Calculated properties

- tetragonal F6FrNb (P42/mcm): r2SCAN shifted to the HSE06 gap n(0) 1.48, electronic part of the relative permittivity (εel) 2.19, optical constant n at 589 nm 1.49, long-wavelength Δn 0.000, double refraction for 589 nm light 0.000, constringence 59
- triclinic F6InTi (P-1): r2SCAN+U shifted to the HSE06 gap n(0) 1.50, electronic part of the relative permittivity (εel) 2.24, optical constant n at 589 nm 1.51, long-wavelength Δn 0.011, double refraction for 589 nm light 0.012, constringence 48